Calculated properties

LDA predicts that Sn2Ni2CuAg3 in Pm, #6 has a density of states within about 0.4 eV of the Fermi energy of 0.424 states/eV per atom.
r2SCAN predicts that Al3NPSb in Cm, #8 (uniaxial strain ∥ [100]: +1%) has a density of states within about 0.2 eV of the Fermi energy of 0.138 states/eV per atom, a strain energy of 0.957 meV atom⁻¹ and an applied uniaxial stress (σ > 0 for tension) of 1.594 GPa.